First-principles data

Crystal, Case, Functional, Remark, ¹¹⁵In C_Q [MHz]
amorphous In-Zn-O with In:Zn = 5:1, "In atom (bonded to 6 O; 3.60 Å from the defect) at an O vacancy (charge +2; the missing O was bonded to 3 In; nearest metals In at 2.3 Å, In at 2.5 Å, In at 3.2 Å, In at 3.6 Å and In at 3.7 Å)", LAK on r2SCAN geometries, "such values missed their lab check, which had only other elements; a learned potential made the glass; includes a lasting rearrangement of the glass", 137
amorphous In-Zn oxide (In:Zn = 1:1), "In atom (bonded to 6 O; 3.51 Å from the defect) at interstitial H (charge -1; as H on metal; nearest metals In at 1.8 Å, In at 2.7 Å, Zn at 2.9 Å, In at 2.9 Å and Zn at 3.5 Å)", HSE06 on r2SCAN geometries, "such values missed their lab check, which had only other elements; a learned potential made the glass; the structure isn't a minimum in HSE06; usually not the lowest form at this charge", 95
amorphous In-Ga oxide (In:Ga = 2:1), "In atom (bonded to 6 O at 2.06 to 2.34 Å), defect-free, quenched sample 7", HSE06 on r2SCAN geometries, "such values missed their lab check, which had only other elements; a learned potential made the glass", -333
amorphous In-Zn-O with In:Zn = 2:1, "In atom (bonded to 5 O; 3.12 Å from the defect) at interstitial H (charge -1; as a hydroxyl; nearest metals Zn at 2.4 Å, Zn at 2.5 Å, Zn at 2.5 Å, Zn at 2.6 Å and In at 3.0 Å)", HSE06 on r2SCAN geometries, "such values missed their lab check, which had only other elements; a learned potential made the glass; it may ionize in a larger cell; metals trap two of the electrons, and in HSE06 such forms are almost never as stable as charge +1", -322